First-principles data

surface-fluorinated monoclinic HfO<sub>2</sub>(-111) (F coverage: 18.3 atoms/nm²), top Hf atom (originally bonded to 6 F; already out on the surface, 6.3 Å from its lattice site) carrying 1 hfac (the surface has 1 F fewer), 1.31 nm² cell of a rebuilt version of the surface | r2SCAN+rVV10 (remark: the surface has many rebuilt forms, and lower ones may exist; the surface is metastable, as it has a lower form) | net Bader charge on the Hf atom 2.85 e | total net charge on the ligands (Bader) -0.61 e | displacement of the Hf atom away from the surface -0.63 Å | shortest hafnium–surface bond length 2.07 Å | residual coordination number of the Hf atom to the surface 4
HfF<sub>4</sub> surface with (100) orientation, top Hf atom (originally bonded to 6 F) carrying 2 OH (the surface has 2 F fewer), 1.52 nm² slab cell | r2SCAN+rVV10 | net Bader charge on the Hf atom 2.85 e | total net charge on the ligands (Bader) -1.24 e | displacement of the Hf atom away from the surface 0.02 Å | shortest hafnium–surface bond length 2.04 Å | residual coordination number of the Hf atom to the surface 4